According to MACE-MPA-0 (machine-learned potential), Ba5As2OSe (P4/mmm, tetragonal) has a V/N of 35.3 Å^3/atom.